compound	space group	functional	result
Rb₂RuBr₂Cl₄	I4/mmm, No. 139	r2SCAN+rVV10	V/N 27.9 Å3/atom
YTiGe	P4/nmm, No. 129	r²SCAN	electronic DOS at the Fermi energy 0.37 per eV per atom
Cs₂CaTa₂O₇	I4/mmm, No. 139	r²SCAN	energy separation between the two highest valence bands 0.00 eV
ordered Ni₃Ge₀.₂Si₀.₈	P4/mmm, No. 123	r²SCAN	closest Ni–Ni contact distance 2.44 Å; distance between the nearest nickel and silicon atoms 2.44 Å; distance between the nearest nickel and germanium atoms 2.46 Å
CsK₂PtO₂	Pnnm, No. 58	r2SCAN+rVV10	electron effective mass m* 9.10 m₀
Y₂FeRu₅B₂	P4/mbm, No. 127	r²SCAN	per-atom electron population of the occupied Y(4d) states 2.1; band center ε_4d − EF of occupied Y states -2.56 eV; per-atom electron population of the occupied Fe(3d) states 6.4; band center ε_3d − EF of occupied Fe states -3.18 eV; per-atom electron population of the occupied Ru(4d) states 7.3; band center ε_4d − EF of occupied Ru states -2.25 eV
C₂₂H₃₀CdCl₂N₁₀O₆S₂	P1̄, No. 2	r2SCAN+rVV10	electron DOS mass mde 6.0 m₀; effective conduction band density of states (300 K) 3.7e+20 per cm³; energy of the next conduction band above the lowest one 0.05 eV; mh 4.5 m₀; mh* (DOS) 6.8 m₀; 300 K effective density of valence-band states NV 4.5e+20 per cm³
Hf₅Ru₄Au	P4/mmm, No. 123	r²SCAN	interband contribution to ε2 at 0.5 eV 50; interband contribution to ε2 at 0.75 eV 35; interband contribution to ε2 at 1 eV 35; interband contribution to ε2 at 1.25 eV 30; interband contribution to ε2 at 1.5 eV 22; interband contribution to ε2 at 2 eV 18
Ba₃TiAs₃	Cmce, No. 64	r2SCAN+rVV10	magnetic moment on the titanium atom 0.57 Bohr magnetons
Sc₅AgAu₄	P4/mmm, No. 123	r²SCAN	incompressibility 110 GPa
LaAuInGa₂	Imm2, No. 44	r²SCAN	orbital-resolved DOS at EF for La 5d (eV⁻¹ per La atom) 0.44; orbital-resolved DOS at EF for La 4f (eV⁻¹ per La atom) 0.075; orbital-resolved DOS at EF for Au 5d (eV⁻¹ per Au atom) 0.051; orbital-resolved DOS at EF for In 5s (eV⁻¹ per In atom) 0.030; orbital-resolved DOS at EF for In 5p (eV⁻¹ per In atom) 0.19; orbital-resolved DOS at EF for Ga 4s (eV⁻¹ per Ga atom) 0.030
Sr₂Ni₂Sn₂N	C2/m, No. 12	r²SCAN	distance between the nearest nickel and nitrogen atoms 1.74 Å; distance between the nearest nickel and tin atoms 2.55 Å; distance between the nearest strontium and nitrogen atoms 2.74 Å